First-principles data

- Fe3CoPdNi7 [Pmm2, #25], (001) biaxial strain, ε = +1.5%: DFT-PBEsol net moment 1.25 μB per atom
- In2GaAs2Sb [P3m1]: DFT-PBEsol energy of formation -0.13 eV per atom
- Ga2Al3N2As3 [Cm, #8]: DFT-PBE volume 17.5 Å³ per atom
- D022 vanadium trialuminide [I4/mmm, #139], (001) biaxial strain, ε = +3.6%: PET-MAD-S 1.6 (machine-learned potential) energy relative to the unstrained cell 36.86 meV/atom, mean in-plane stress, positive in tension 10.62 GPa